* WCrCo2 (space group No. 123), neutral C_{i}, 32-atom cell, from the pure elements: r2SCAN meta-GGA formation energy -0.1 eV
* Ni2H (space group P-3m1), neutral Ni vacancy, 27-atom cell, Ni-rich: AM05 (remark: doubtful: it includes the strain energy of another functional's geometry) formation energy 1.6 eV
* Mg2HgZnS4 (space group P3m1), neutral S vacancy (next to 1 Hg and 3 Zn), 32-atom cell, from the pure elements: DFT (PBEsol) formation energy 2.2 eV
* Mo3VS6Se2 (space group P3m1), neutral O interstitial, 36-atom cell, from the pure elements: DFT-LDA (remark: doubtful: it includes the strain energy of another functional's geometry) formation energy -1.3 eV
* FeCo3B4 (space group Pm), neutral Fe vacancy, 32-atom cell, from the pure elements: r2SCAN meta-GGA formation energy 1.4 eV
* Rh3NiAl6 (space group No. 156), neutral V_{Rh} (site 2 of 3), 30-atom cell, from the pure elements: DFT-LDA (remark: doubtful: it includes the strain energy of another functional's geometry) formation energy 2.4 eV
* MgTi2Pd9 (space group No. 123), neutral V_{Ti}, 48-atom cell, from the pure elements: PET-OMat-S (machine-learned potential) formation energy 3.8 eV
* ordered Ga0.5Al1.5NAs (space group No. 6), neutral Al_{Ga}, 32-atom cell, from the pure elements: r2SCAN meta-GGA formation energy -1.1 eV
* RbTlS5 (space group No. 8), neutral V_{Tl}, 28-atom cell, from the pure elements: r2SCAN meta-GGA formation energy 1.6 eV
* Ba4Ca5 (space group No. 139), neutral Ca_{i}, 27-atom cell, Ca-rich: vdW-DF3-opt1 (remark: doubtful: it includes the strain energy of another functional's geometry) formation energy 0.9 eV
* La2Ru3Ni (space group No. 166), neutral V_{Ni}, 24-atom cell, from the pure elements: OFR2 (remark: doubtful: it includes the strain energy of another functional's geometry) formation energy 1.5 eV
* Fe8Ga (space group I4/mmm), neutral Fe vacancy (8-fold site), 27-atom cell, Ga-rich: r2SCAN+rVV10 (remark: doubtful: it includes the strain energy of another functional's geometry) formation energy 2.1 eV
* Sn3Si4C3 (space group No. 1), neutral O_{i}, 30-atom cell, from the pure elements: r2SCAN meta-GGA formation energy -3.0 eV
* Mg3Ru (space group I4/mmm), neutral Ru vacancy, 32-atom cell, Ru-rich: PET-OMAD-S (machine-learned potential) formation energy 0.4 eV
* AgGa3Al (space group No. 186), neutral V_{Ag}, 40-atom cell, from the pure elements: DFT (PBEsol) formation energy 0.5 eV
* Mo9NiSi6 (space group No. 5), neutral Ni_{Mo} (6-fold site), 32-atom cell, from the pure elements: r2SCAN+rVV10 formation energy -0.8 eV
* HfZrCSb (space group No. 186), neutral Sb_{Hf}, 32-atom cell, from the pure elements: DFT (PBEsol) formation energy 4.8 eV
* NaSrGaF6 (space group No. 149), neutral O_{i}, 27-atom cell, from the pure elements: DFT-LDA (remark: doubtful: it includes the strain energy of another functional's geometry) formation energy 1.9 eV
* BaPtAuAs2 (space group No. 129), neutral Pt_{As} (5-fold site), 30-atom cell, from the pure elements: PET-OMat-S (machine-learned potential) formation energy 0.9 eV
* Nb2In (space group I4/mmm), neutral In vacancy, 27-atom cell, Nb-rich: r2SCAN meta-GGA formation energy 3.2 eV
* TiCoPdGa (space group No. 119), neutral Ti_{Pd}, 32-atom cell, from the pure elements: DFT (PBEsol) formation energy 0.9 eV
* WPt12 (space group No. 204), neutral C_{i}, 26-atom cell, W-rich: OFR2 (remark: doubtful: it includes the strain energy of another functional's geometry) formation energy 1.7 eV
* V6PtAl (space group No. 200), neutral Al_{Pt}, 32-atom cell, from the pure elements: HSE06 hybrid DFT (remark: doubtful: it includes the strain energy of another functional's geometry) formation energy 1.6 eV
* CaScCuS2Te (space group No. 63), neutral Te_{Cu}, 36-atom cell, from the pure elements: DFT-LDA (remark: doubtful: it includes the strain energy of another functional's geometry) formation energy 3.1 eV
* WSTe (space group No. 8), neutral Te_{S} (site 4 of 4), 24-atom cell, from the pure elements: r2SCAN meta-GGA (remark: doubtful: it includes the strain energy of another functional's geometry) formation energy 1.2 eV
* ScCu4Al (space group No. 216), neutral N_{i}, 24-atom cell, from the pure elements: DFT-LDA (remark: doubtful: it includes the strain energy of another functional's geometry) formation energy -0.5 eV
* Ba3Nb2TiO9 (space group No. 164), neutral Ti_{Nb}, 30-atom cell, from the pure elements: r2SCAN meta-GGA formation energy -1.5 eV
* ThAsS (space group No. 129), neutral V_{S}, 24-atom cell, from the pure elements: SG4 formation energy 4.4 eV
* TiSnS2Se2 (space group No. 164), neutral V_{Ti}, 54-atom cell, from the pure elements: DFT-LDA formation energy 6.3 eV
* Bi4Sb2SeTe8 (space group No. 156), neutral V_{Bi} (site 2 of 4), 45-atom cell, from the pure elements: r2SCAN+rVV10 (remark: doubtful: it includes the strain energy of another functional's geometry) formation energy 2.4 eV
* ordered PtSe1.5Te0.5 (space group No. 156), neutral V_{Pt} (site 2 of 4), 36-atom cell, from the pure elements: SevenNet-0 (machine-learned potential) (remark: doubtful: it includes the strain energy of another functional's geometry) formation energy 1.3 eV
* Y5Bi4Se (space group I4/m), neutral Y vacancy (next to 5 Bi and 1 Se), 30-atom cell, from the pure elements: MACE-MPA-0 (machine-learned potential) formation energy 2.5 eV